Computed values

- Zn2As2O7 (C2/c), N on O's site, site 8f at 0.13 0.5 0.77: r2SCAN with HSE06 band edges unpaired-spin count for q = +1 2, unpaired-spin count for q = 0 1, unpaired-spin count for q = -1 0.00
- O1-NiO2 (P-3m1), C on O's site: r2SCAN+rVV10 with HSE06 band edges (remark: further charges may be stable) unpaired-spin count for q = 0 0.00, unpaired-spin count for q = -1 1
- ordered Ga0.875Al0.125Sb (F-43m), Sb_Ga center, 4a (0, 0, 0): r2SCAN+rVV10 with HSE06 band edges (remark: further charges may be stable) unpaired-spin count for q = +2 0.00, unpaired-spin count for q = +1 1, unpaired-spin count for q = 0 0.00
- VTa9O25 (I-4), Ti_Ta center, 8g (0.12, 0.68, 1.0): r2SCAN with HSE06 band edges unpaired-spin count for q = +2 1, unpaired-spin count for q = +1 0.00, unpaired-spin count for q = -1 0.00